Simulation summary

1. WAg2Ni in Pmmm: HSEsol+SOC atomic volume 14.7 Å^3/atom
2. BaPdZn2 in R-3m, +2.4% biaxial strain in the (0001) plane: PET-OMAD-S (machine-learned potential) atomic volume 24.1 Å^3/atom
3. Li2Be2PBi in P4mm: DFT-r2SCAN atomic volume 16.1 Å^3/atom
4. Cu2AgZn in P4/mmm: rMS-RPBEl atomic volume 13.5 Å^3/atom
5. K2NaH2F in Cm, +2.4% biaxial strain in the (001) plane: DFT-r2SCAN atomic volume 19.1 Å^3/atom
6. HfV3P2 in I4mm, biaxial ε_∥ = -1.5%, (110) plane: r2SCAN+SOC atomic volume 13.6 Å^3/atom
7. RhScAl2S6 in R-3: PET-OMat-S (machine-learned potential) atomic volume 18.9 Å^3/atom
8. ordered Cd0.5Zn0.5Te in Pmm2, biaxial ε_∥ = +1%, (001) plane: DFT-HSE06 atomic volume 32.3 Å^3/atom